Calculated properties

We ran r2SCAN+rVV10 on the TlAsS3 (110) surface (space group Immm, #71) and found that its ionisation potential from a semi-local functional is 6.11 eV and its electron affinity Eea calculated with a semilocal XC functional is 4.88 eV.
We ran r2SCAN+rVV10 on the α-ZrNCl (001) surface and found that its ionisation potential from a semi-local functional is 6.68 eV and its electron affinity Eea calculated with a semilocal XC functional is 4.42 eV.